Calculated properties

We ran WC on AgYSeS (Cm) (remark: doubtful: it includes the strain energy of another functional's geometry) and found that its ΔE$_{mix}$ vs. C2/m YAgS$_{2}$ and C2/m YAgSe$_{2}$ is 8.077 meV/atom.